Calculated properties

At the DFT-PBEsol level, the neutral Al_P defect (next to 4 Al) in GaAl5P2As4 (space group No. 156) (relative to the pure elements, supercell of 48 atoms) (remark: doubtful) shows an E_f of 3.8 eV.
At the DFT-r2SCAN level, the neutral Mg_Zn defect in Mg5Zn (space group No. 155) (48-atom host supercell, Zn-rich regime) shows an E_f of 0.0 eV.
At the DFT-r2SCAN level, the neutral Cu_Te defect (next to 1 Cu, 1 Hg and 2 In) in CuHgInTe3 (space group No. 8) (relative to the pure elements, supercell of 36 atoms) (remark: doubtful) shows an E_f of 2.7 eV.
According to SevenNet-0+D3(BJ) (machine-learned potential), a neutral O vacancy (next to 2 Ge) in SiGe3N4O2 (space group P1) (30-atom cell, from the pure elements) has an E_f of 3.8 eV.
At the PET-OMAD-S (machine-learned potential) level, the neutral Va_Se defect (site 3 of 4) in CdHg4SSe4 (space group No. 44) (relative to the pure elements, supercell of 30 atoms) shows an E_f of 1.8 eV.
According to PET-MAD-S 1.6+D3(BJ) (machine-learned potential), the neutral Va_S defect in Cu2HgSiS2Se2 (space group No. 5) (relative to the pure elements, supercell of 32 atoms) has an E_f of 2.3 eV.
At the DFT-PBEsol level, a neutral Co-on-Zr antisite in Zr2CoNi3Si4 (space group P-4m2) (40-atom cell, from the pure elements) shows an E_f of 4.0 eV.
At the DFT-HSE06 level, the neutral Mo_Co defect in Mo2CoNi (space group No. 139) (relative to the pure elements, supercell of 32 atoms) (remark: doubtful: it includes the strain energy of another functional's geometry) shows an E_f of 0.7 eV.
According to DFT-r2SCAN, the neutral Al_Ti defect in TiCo4Al3 (space group No. 139) (relative to the pure elements, supercell of 32 atoms) has an E_f of 0.2 eV.
At the DFT-HSE06 level, a neutral O interstitial in SrMg2Ti2O7 (space group Imm2) (24-atom cell, from the pure elements) (remark: doubtful: it includes the strain energy of another functional's geometry) shows an E_f of 1.5 eV.
According to PET-OMat-S (machine-learned potential), the neutral Zr_Ti defect in Hf3ZrTi2N6 (space group No. 123) (relative to the pure elements, supercell of 48 atoms) has an E_f of -0.1 eV.
At the r²SCAN+rVV10 level, the neutral Va_Te defect in manganese ditelluride (space group No. 63) (24-atom host supercell, Te-rich regime) shows an E_f of 0.5 eV.
According to PET-OMAD-S (machine-learned potential), the neutral In_i defect in MgIn8Bi6 (space group No. 148) (relative to the pure elements, supercell of 30 atoms) has an E_f of -0.1 eV.
According to LAK, the neutral H_i defect in MgCdSSe (space group No. 156) (relative to the pure elements, supercell of 48 atoms) (remark: doubtful: it includes the strain energy of another functional's geometry) has an E_f of 2.3 eV.
According to SOGGA, the neutral Al_Ga defect in In2GaAlN4 (space group No. 111) (relative to the pure elements, supercell of 32 atoms) has an E_f of -1.6 eV.
At the DFT-r2SCAN level, a neutral Se interstitial in Pt4SSe5Te2 (space group P1) (24-atom cell, from the pure elements) (remark: doubtful: it includes the strain energy of another functional's geometry) shows an E_f of 2.2 eV.